Simulation summary

* SrLa2HfO6 (R3), at 600 K: r²SCAN median MFP of heat-carrying phonons 28 nm, median heat-carrier speed 2.6 km/s, median heat-carrier lifetime 8.5 ps
* MnAlSi (I4mm), temperature: 300 K: r²SCAN median MFP of heat-carrying phonons 29 nm, median heat-carrier speed 4.5 km/s, median heat-carrier lifetime 6.9 ps
* Ba2LuRuO6 (Fm-3m), temperature: 600 K: r²SCAN median MFP of heat-carrying phonons 12 nm, median heat-carrier speed 2.8 km/s, median heat-carrier lifetime 5.4 ps
* β-Ge3N4, temperature: 300 K: r²SCAN median MFP of heat-carrying phonons 89 nm, median heat-carrier speed 3.6 km/s, median heat-carrier lifetime 25 ps
* Ba2TiSe4 (P2_1/m), temperature: 600 K: r²SCAN+rVV10 median MFP of heat-carrying phonons 6.9 nm, median heat-carrier speed 1.8 km/s, median heat-carrier lifetime 3.4 ps
* La3YSc4O12 (Pm), temperature: 600 K: r²SCAN median MFP of heat-carrying phonons 25 nm, median heat-carrier speed 3.3 km/s, median heat-carrier lifetime 7.0 ps
* Mg6TiO8 (Fm-3m), temperature: 300 K: r²SCAN median MFP of heat-carrying phonons 44 nm, median heat-carrier speed 5.4 km/s, median heat-carrier lifetime 7.6 ps
* ErCuS2 (Pnma), temperature: 300 K: r²SCAN median MFP of heat-carrying phonons 39 nm, median heat-carrier speed 2.1 km/s, median heat-carrier lifetime 15 ps
* NiCo3O8 (R-3m), temperature: 600 K: r²SCAN+U+rVV10 median MFP of heat-carrying phonons 55 nm, median heat-carrier speed 5.0 km/s, median heat-carrier lifetime 9.3 ps
* fluorcaphite (SrCa4(PO4)3F), temperature: 600 K: r²SCAN median MFP of heat-carrying phonons 2.0 nm, median heat-carrier speed 3.1 km/s, median heat-carrier lifetime 0.78 ps
* Mg3ZnO4 (Pm-3m), at 600 K: r²SCAN median MFP of heat-carrying phonons 49 nm, median heat-carrier speed 5.3 km/s, median heat-carrier lifetime 6.6 ps
* Mg2ZrO4 (C2/m), at 300 K: r²SCAN median MFP of heat-carrying phonons 78 nm, median heat-carrier speed 4.2 km/s, median heat-carrier lifetime 17 ps
* Ca5VN5 (Pbcm), temperature: 600 K: r²SCAN median MFP of heat-carrying phonons 15 nm, median heat-carrier speed 3.8 km/s, median heat-carrier lifetime 3.1 ps
* La2TiS5 (Pnma), temperature: 300 K: r²SCAN median MFP of heat-carrying phonons 26 nm, median heat-carrier speed 2.8 km/s, median heat-carrier lifetime 8.6 ps
* BaMgSbF (P4/nmm), at 600 K: r²SCAN+rVV10 median MFP of heat-carrying phonons 12 nm, median heat-carrier speed 2.0 km/s, median heat-carrier lifetime 5.5 ps
* BaY2PdO5 (P4/mbm), at 300 K: r²SCAN median MFP of heat-carrying phonons 9.0 nm, median heat-carrier speed 2.7 km/s, median heat-carrier lifetime 3.9 ps